First-principles data

Crystal  System  Method  Nb-H distance (breaking bond) [Å]  Nb-H Mayer bond order (breaking bond)  C-H distance (forming bond) [Å]  C-H Mayer bond order (forming bond)
the transition state of the gas-phase abstraction NbH3Cp2 + CH3 → NbH2Cp2 + CH4  doublet path  ωB97X-D3(BJ)  1.76  0.77  2.00  0.16